Calculated properties

BaCoF6Mg (C2/c)
functional: r2SCAN+U
elastic stiffness C11: 102 GPa
elastic stiffness C12: 57.0 GPa
elastic stiffness C13: 49.4 GPa
elastic stiffness C22: 104 GPa
elastic stiffness C23: 49.6 GPa
elastic stiffness C33: 83.9 GPa